Crystal, Space group, System, Functional, Result
Al2Ru3Ti, P4/mmm, -, SevenNet-l3i5 (machine-learned potential), bulk modulus 234 GPa
Ta2Zr3Ge3, P63/mcm, "point defect V_Ta^{0}, supercell size: 32 atoms", r2SCAN, mean outward shift of the defect site's first shell of neighbours -0.025 Å; largest shift of a host atom 0.060 Å
BiSrSe2F, P4/nmm, "atomically thin sheet, 1L nanosheet", HISS, computed band gap 1.20 eV
SbH4I, P4/nmm, -, vdW-DF3-opt1, volume 16.7 Å³/atom